Computed values

We ran DFT (r2SCAN) on the Bi 4f core level of InBi (space group P4/nmm) (reference: bismuth, in space group 166) and found that its binding energy from the Fermi level is 156.45 eV, its binding energy shift is -0.55 eV, its initial state part of the shift is -0.30 eV and its screening part of the shift is -0.25 eV. When the V 2p core level of V3S (space group P42/nbc) (reference: vanadium, in space group 229) is calculated with DFT (r2SCAN), the binding energy from the Fermi level is 512.64 eV, the binding energy shift is 0.54 eV, the initial state part of the shift is 0.51 eV and the screening part of the shift is 0.03 eV.